DFT results

## monoclinic Ba$_{3}$RuO$_{6}$ (P2$_{1}$/c)
r2SCAN results
elastic stiffness constant C$_{11}$: 139 GPa
elastic stiffness constant C$_{12}$: 104 GPa
elastic stiffness constant C$_{13}$: 67.5 GPa
elastic stiffness constant C$_{22}$: 126 GPa
elastic stiffness constant C$_{23}$: 52.0 GPa
elastic stiffness constant C$_{33}$: 165 GPa

## trigonal NaAgSnCl$_{6}$ (P-31c)
r²SCAN+rVV10 results
number of electrons in occupied 4d states per Ag atom: 9.9
silver 4d band centre (filled states only, valence band top at zero): -1.50 eV
number of electrons in occupied 5s states per Sn atom: 1.1
tin 5s band centre (filled states only, valence band top at zero): -8.43 eV
number of electrons in occupied 5p states per Sn atom: 1.8
number of electrons in occupied 3p states per Cl atom: 5.5